Crystal  Symmetry  System  Functional  Electron affinity [eV]
GaAl₂N₃  C2/m  (100) surface plane, 12.3 Å film  PBEsol  2.95